First-principles data

DFT-PBE gives rhombohedral CdSiO3 (#155) (remark: doubtful) a hole effective mass (harmonic mean over directions) of 1.275 m₀.
SevenNet-l3i5 (machine-learned potential) predicts that rhombohedral Li2CaMn3O8 (#166) (remark: without LO-TO splitting) has a top zone-centre optical mode of 606 1/cm.
Measurements on Pb2SnO4 (tetragonal, P42/mbc) at ambient pressure find a = 8.738 Å. DFT-PBE predicts that Pb2SnO4 (P42/mbc) (at 4 GPa) has an a-axis length of 8.680 Å, a unit-cell edge length c of 6.380 Å, a density of 8.250 g cm⁻³, a mean distance to the closest neighbouring atom of 2.123 Å, a d_min(Pb–first shell) of 2.223 Å and a longest center-to-vertex distance in the Pb coordination polyhedron of 2.322 Å.
DFT-r2SCAN gives orthorhombic TaNbAsP (#44) (-3.6% biaxial (010) strain at constant perpendicular cell length) a mean distance to the closest neighbouring atom of 2.495 Å, a d_min(Ta–first shell) of 2.462 Å and a longest center-to-vertex distance in the Ta coordination polyhedron of 2.546 Å.